Calculated properties

## rearranged NH₂/NH-functionalized a-Si₃N₄ surface, one impact of a neutral 50 eV Ar atom, tilted 75° from normal incidence, impact parameter 0.93 Å relative to H 0.8 Å under the top and 1.55 Å relative to N 1.4 Å under the top, 0 K, depth referenced to the highest host atom (negative above)
r2SCAN molecular dynamics results
remark: one trajectory, not a mean; a learned potential made the glass
projectile depth in the 0.8 fs snapshot: -0.89 Å
projectile depth in the 5 fs snapshot: -0.72 Å
projectile depth in the 9.2 fs snapshot: -0.55 Å
projectile depth in the 13.4 fs snapshot: -0.39 Å
projectile depth in the 17.8 fs snapshot: -0.25 Å
projectile depth in the 18.6 fs snapshot: -0.23 Å

## Si(100)-(2×1), with one H on each dimer atom, after adding 2.5 HCl per nm², one impact of a neutral 25 eV Ar atom, incident along the normal, on a line that passes 0.89 Å from H 0.8 Å below the top and 0.40 Å from Si 2.1 Å below the top, slab at 0 K, depths below the host's highest atom, negative above it
r2SCAN molecular dynamics results
remark: one trajectory, not a mean
projectile depth in the 1.2 fs snapshot: -2.11 Å
projectile depth in the 7.1 fs snapshot: -1.46 Å
projectile depth in the 13.1 fs snapshot: -0.81 Å
projectile depth in the 19 fs snapshot: -0.18 Å
projectile depth in the 25.6 fs snapshot: 0.46 Å
projectile depth in the 31.2 fs snapshot: 0.91 Å

## fluorinated monoclinic HfO₂(1̄11) at a coverage of 18.3 F nm⁻², one impact of a neutral 25 eV Xe atom, θ = 0°, impact point 0.1 Å from the uppermost Hf atom, impact parameter 0.54 Å to an F at +1.8 Å and 0.10 Å to an Hf at 0 Å relative to the top, Ts = 0 K, depth positive below the highest host atom, negative above
r2SCAN molecular dynamics results
remark: one trajectory, not a mean
projectile depth in the 77.2 fs snapshot: -1.77 Å
projectile depth in the 104.1 fs snapshot: -1.70 Å
projectile depth in the 144.9 fs snapshot: -2.03 Å
projectile depth in the 186.9 fs snapshot: -2.50 Å
projectile depth in the 228 fs snapshot: -3.03 Å
projectile depth in the 270 fs snapshot: -3.59 Å